First-principles data

Q: What does r2SCAN meta-GGA give for orthorhombic Al₄HfZrO₁₀ (Amm2, no. 38)?
A: The calculated density is 5.048 g/cm3, the mean nearest-neighbour (NN) spacing is 1.879 Å, the a-axis length is 10.23 Å, the b lattice parameter is 3.633 Å, the lattice parameter c is 9.521 Å and the mean bond length at the Zr site for 6-fold coordination is 2.097 Å.

Q: What does r2SCAN meta-GGA give for a Cu-for-Ru substitution in tetragonal CoRu (P4/mmm, no. 123) (1 in every 16 substituted)?
A: The mean density of states in a window of roughly ±0.4 eV centred on E_F is 1.185 states/eV per atom, the spin polarization around the Fermi energy is -19.97 % and the maximum site-projected spin moment is 1.528 μB.

Task: estimate the PET-OMAD-S (machine-learned potential) result for the (010) surface of TiNbGe2 (Cmmm) (7.0 Å film).
Answer: surface energy 1.2 J m-2

Task: estimate the r2SCAN meta-GGA result for a (112̄0) slab of trigonal SrGe₂ (P3̄m1, no. 164) (10.3 Å thick film).
Answer: mean nearest-neighbour (NN) spacing 2.763 Å, slab thickness between the outermost nuclei 8.613 Å and shortest interatomic contact 2.474 Å

Q: What does HSE06@PBE give for a neutral Al vacancy in GaAlN2 (Pmc21) (32-atom cell)?
A: The calculated largest energy gap near the Fermi level is 2.306 eV, the calculated energy of the lowest unoccupied state relative to the highest occupied state is 0.976 eV, the total spin moment per cell is 3 μB and the maximum site-projected spin moment is 0.228 μB.

Task: estimate the PBE+D3(BJ) result for a sheet of WMoS4 (Cm) (1 layer).
Answer: cleaving energy 0.5 J m-2

Task: estimate the r2SCAN meta-GGA result for tetragonal HfZrGe₂O₈ (I4̄, no. 82) (remark: doubtful).
Answer: directionally averaged hole effective mass (harmonic mean) 1.441 m_e

Task: estimate the RPBE result for a (0 1 0) slab of orthorhombic PtPdSi₂ (Pmc2₁, no. 26) (12.0 Å thick film).
Answer: electron work function 4.4 eV

Task: estimate the PET-OMat-S (machine-learned potential) result for a neutral Ca vacancy (6-fold site) in LiCa4GaAs4 (Cm) (30-atom cell, from the pure elements).
Answer: defect formation energy 4.2 eV

Task: estimate the DFT (PBE) result for a slab cut parallel to the (001) plane of YN (thickness ≈ 12 Å).
Answer: CBM depth below vacuum 3.0 eV

Q: What does DFT (PBE) give for triclinic Bi₃SbPO₄Cl (P1, no. 1)?
A: The atomic volume is 19 A^3/atom.

Task: estimate the DFT (PBE) result for a 2D sheet of Sn₄Se₃S₅ (remark: doubtful: the cell and its end members may not have kept one structure).
Answer: mixing energy relative to isostructural SnSe₂ and SnS₂ sheets 5.685 meV/atom